DFT results

Q: What does PBE+D3(BJ) give for TeI<sub>2</sub> in P4<sub>2</sub>/mnm, no. 136?
A: The lattice constant a is 8.275 Å, the lattice constant c is 4.076 Å, the density is 4.539 g/cm³, the mean distance to the nearest neighbour is 3.002 Å, the shortest distance from Te to its first shell of neighbours is 3.002 Å and the longest distance from Te to its first shell of neighbours is 3.002 Å.